Calculated properties

CH3CH2I(ads) on CH2CHCH2-precovered Rh(111) with a CH2CHCH2 areal density of 3.0 × 10^14 cm⁻², supercell area of 1.01 nm² by rev-vdW-DF2 (remark: this method missed its lab check on clean surfaces) → adsorption energy (negative if bound) -0.98 eV, change in adsorption energy from the clean surface (positive if weaker) 0.36 eV
AlH3(N(CH3)3)/Mo(110) precovered with I at a density of 5.3 nm⁻², supercell area of 1.12 nm² by r2SCAN+rVV10//rev-vdW-DF2 (remark: the same calculation in rev-vdW-DF2 missed its lab check on clean surfaces; it may split as it lands) → adsorption energy (negative if bound) -2.76 eV
atomic fluorine adsorbed on iridium (111) with oxygen preadsorbed at 5.8 atoms/nm², supercell area of 1.03 nm² by RPBE//rev-vdW-DF2 (remark: the same calculation in rev-vdW-DF2 missed its lab check on clean surfaces) → adsorption energy (negative if bound) -3.20 eV, change in adsorption energy from the clean surface (positive if weaker) -0.02 eV
ZrCl4 adsorption on GaN(0001) with Cl coverage of three quarters relative to the top Ga atoms, undissociated, 0.95 molecules/nm² by HSE06-D3//r2SCAN+rVV10 (remark: not checked against measurements; the slab has an unscreened polarization field; a bond of the surface opens) → adsorption energy (negative if bound) -0.78 eV
Ru(acac)3 adsorbed on Ru(0001) precovered with 5.0 CH3 per nm², 1.59 nm² cell, acac: acetylacetonate by r2SCAN+rVV10//rev-vdW-DF2 (remark: the same calculation in rev-vdW-DF2 missed its lab check on clean surfaces) → adsorption energy (negative if bound) -1.63 eV, change in adsorption energy from the clean surface (positive if weaker) 2.17 eV
SiH3CH2CHCH2 on the Co/Si-terminated (110) surface of CoSi2 by optB88-vdW//rev-vdW-DF2 (remark: the same calculation in rev-vdW-DF2 missed its lab check) → adsorption energy (negative if bound) -1.47 eV, formation energy (against CH4(g), SiH4(g) and H2(g)) 1.53 eV